Simulation summary

Calculations on tetragonal Sr$_{2}$ScO$_{3}$H [I4mm] (fixed Sr$_{2}$AlO$_{3}$H cell) with TASK yield a theoretical VBM–CBM gap of 5.30 eV. Calculations on Al3In2P4Sb [P1] with rev-vdW-DF2 yield a theoretical VBM–CBM gap of 1.50 eV. With DD-RSH-CAM, we obtain for tetragonal Sr$_{2}$Ca$_{2}$Sb$_{2}$S [I4/mmm] a theoretical VBM–CBM gap of 1.50 eV. Calculations on SrAu2Al2 [I4/mmm] with HSE yield a theoretical VBM–CBM gap of 0.00 eV.